Simulation summary

formula  symmetry  system  functional  remark  result
m-HfO2  -  W interstitial defect, spin state with total moment 0 μB for defect charge +2 and 1 μB for defect charge +1  r²SCAN  the host also self-traps holes; such energies were too low in their lab check  Eem for hole capture at q = +1 (vertical, if radiative) 1.85 eV; vertical photoionisation energy for hole release from charge state +2 4.37 eV
alpha-Al2O3  -  Ag interstitial defect, spin state with total moment 2 μB for defect charge +3 and 1 μB for defect charge +2  HISS  the same atoms are lower as another defect; such values missed their lab check  photon energy of vertical emission on electron capture at charge +3, if radiative 6.65 eV; vertical photoionization energy for electron emission from charge state +2 9.21 eV; Eem for hole capture at q = +2 (vertical, if radiative) 0.23 eV; vertical photoionisation energy for hole release from charge state +3 2.80 eV
baddeleyite (ZrO2)  -  Ni incorporated on the Zr sublattice, spin state with total moment 1 μB for defect charge -1 and 2 μB for defect charge -2  r²SCAN  the host also self-traps holes; such energies were too low in their lab check  Eem for hole capture at q = -2 (vertical, if radiative) 0.27 eV; vertical photoionisation energy for hole release from charge state -1 2.26 eV
alpha-quartz SiO2  P3221  Zr on Si's site next to a vacancy of O, net spin 1 μB at charge +1 and 0 μB at charge 0  r²SCAN  one charge is never the lowest (negative U); such energies were too low in their lab check  photon energy of vertical emission on electron capture at charge +1, if radiative 3.13 eV; vertical photoionization energy for electron emission from charge state 0 5.99 eV; Eem for hole capture at q = 0 (vertical, if radiative) 0.62 eV; vertical photoionisation energy for hole release from charge state +1 3.48 eV
β-Ga2O3  C2/m  Re incorporated on the Ga sublattice, Ga site in a shell of 6 O, mean radius 2.00 Å, charge states +3 and +2 with net moments of 1 μB and 2 μB respectively  HSE06  such energies were too low in their lab check  photon energy of vertical emission on electron capture at charge +3, if radiative 2.08 eV; vertical photoionization energy for electron emission from charge state +2 4.08 eV
4H-SiC  P63mc  defect pair of Mg incorporated on the Si sublattice and Ge incorporated on the Si sublattice, on a hexagonal Si lattice site and a quasi-cubic Si lattice site, respectively, total spin moment 3 μB in the +1 charge state and 2 μB in the 0 charge state  DD-r2SCAN  the pair isn't bound at some charges; such values missed their lab check  photon energy of vertical emission on electron capture at charge +1, if radiative 2.69 eV; vertical photoionization energy for electron emission from charge state 0 3.34 eV; Eem for hole capture at q = 0 (vertical, if radiative) 0.16 eV; vertical photoionisation energy for hole release from charge state +1 0.81 eV
rutile (TiO2)  -  Zn incorporated on the Ti sublattice, spin state with total moment 1 μB for defect charge -1 and 0 μB for defect charge -2  HISS  one charge is never the lowest (negative U); depends on the cell's size; such values missed their lab check  photon energy of vertical emission on electron capture at charge -1, if radiative 1.61 eV
diamond (C)  -  In substitutional, spin state with total moment 2 μB for defect charge +1 and 1 μB for defect charge 0  DD-r2SCAN  such values missed their lab check  photon energy of vertical emission on electron capture at charge +1, if radiative 4.51 eV; vertical photoionization energy for electron emission from charge state 0 4.90 eV; Eem for hole capture at q = 0 (vertical, if radiative) 0.69 eV; vertical photoionisation energy for hole release from charge state +1 1.07 eV